Simulation summary

Task: estimate the DD-PBE0 result for O-site F in amorphous In-Ga mixed oxide ([In]:[Ga] = 2:1) (O site originally coordinated by two Ga at 1.92 and 1.94 Å and one In at 2.06 Å) (remark: a learned potential made the glass; not checked against measurements; one site in one model; includes a lasting rearrangement of the glass).
Answer: Fermi level, counted upwards from the conduction band minimum, at which the ion takes two electrons and parts into a neutral O vacancy and a distant ion (charge +1) 0.38 eV

Task: estimate the DD-PBE0 result for Cl on O's site in amorphous In-Ga-Zn oxide (In:Ga:Zn = 2:3:1) (mean over sites) (remark: a learned potential made the glass; not checked against measurements; the sites that gave a value needn't be typical).
Answer: Fermi level, counted upwards from the conduction band minimum, at which the ion takes two electrons and parts into a neutral O vacancy and a distant ion (charge +1) -0.18 eV

Task: estimate the HISS result for F occupying the oxygen site in amorphous 3:2:1 In-Ga-Zn oxide (O site coordinated by one Ga (1.91 Å), two In (2.17, 2.21 Å) and one Zn (2.24 Å) in the pristine host) (remark: a learned potential made the glass; not checked against measurements; one site in one model; includes a lasting rearrangement of the glass).
Answer: Fermi level, counted upwards from the conduction band minimum, at which the ion takes two electrons and parts into a neutral O vacancy and a distant ion (charge +1) 0.56 eV

Task: estimate the DD-PBE0 result for F occupying the oxygen site in amorphous 5:1:6 In-Ga-Zn oxide (O site originally coordinated by three In atoms at 2.14, 2.20 and 2.21 Å) (remark: a learned potential made the glass; not checked against measurements; one site in one model).
Answer: Fermi level, counted upwards from the conduction band minimum, at which the ion takes two electrons and parts into a neutral O vacancy and a distant ion (charge +1) 0.28 eV

Task: estimate the r²SCAN result for chlorine substituting for oxygen in amorphous InGaZnO4 with a low density of 5.53 g/cm³ (nearest neighbors of the original O atom: Ga (1.86 Å), Zn (1.94 Å), In (2.32 Å), In (2.40 Å)) (remark: a learned potential made the glass; not checked against measurements; one site in one model; includes a lasting rearrangement of the glass; a lower form of another sort isn't counted).
Answer: Fermi level, counted upwards from the conduction band minimum, at which the ion takes two electrons and parts into a neutral O vacancy and a distant ion (charge +1) 0.31 eV

Task: estimate the DD-PBE0 result for O-site F in amorphous In-Zn mixed oxide ([In]:[Zn] = 5:1) (original O-site coordination: 1 Zn + 2 In at 1.93, 2.10 and 2.14 Å, respectively) (remark: a learned potential made the glass; not checked against measurements; one site in one model).
Answer: Fermi level, counted upwards from the conduction band minimum, at which the ion takes two electrons and parts into a neutral O vacancy and a distant ion (charge +1) 1.23 eV

Task: estimate the HISS result for substitutional Cl at the O site in amorphous Ga2O3 (avg. over sites) (remark: a learned potential made the glass; not checked against measurements).
Answer: Fermi level, counted upwards from the conduction band minimum, at which the ion takes two electrons and parts into a neutral O vacancy and a distant ion (charge +1) -0.75 eV

Task: estimate the DD-PBE0 result for F on O's site in amorphous In-Zn oxide (In:Zn = 2:1) (at an O site originally bonded to In at 2.04 Å, In at 2.05 Å, In at 2.11 Å) (remark: a learned potential made the glass; not checked against measurements; one site in one model).
Answer: Fermi level, counted upwards from the conduction band minimum, at which the ion takes two electrons and parts into a neutral O vacancy and a distant ion (charge +1) 0.14 eV

Q: What does HSE give for Cl on O's site in amorphous In-Zn oxide (In:Zn = 1:5) (at an O site originally bonded to Zn at 2.00 Å, Zn at 2.11 Å, In at 2.15 Å, In at 2.21 Å) (remark: a learned potential made the glass; not checked against measurements; one site in one model; may include the glass's own relaxation)?
A: The Fermi level, counted upwards from the conduction band minimum, at which the ion takes two electrons and parts into a neutral O vacancy and a distant ion (charge +1) is 0.56 eV.